Calculated properties

compound	symmetry	functional	R(450 nm) [%]	R(550 nm) [%]	R(633 nm) [%]	R(650 nm) [%]
LaCuIn2	I4/mmm	r²SCAN	59	66	68	70
Au<sub>6</sub>Pd<sub>5</sub>Sc	Immm	r²SCAN	55	56	58	59
ordered Ta<sub>0.75</sub>Nb<sub>0.25</sub>Mn	Pmmm	r²SCAN	62	61	59	59
MoSi2-type CuZr<sub>2</sub>	-	r²SCAN	63	57	55	56
Ir<sub>3</sub>MnNp<sub>2</sub>	R-3m	r²SCAN	54	58	62	62
In<sub>3</sub>Ca<sub>4</sub>	R-3m	r²SCAN	54	60	62	61
SnCuEr	P6<sub>3</sub>/mmc	r²SCAN	35	48	62	63
Ga<sub>2</sub>AgCu	R3m	r²SCAN	74	76	76	76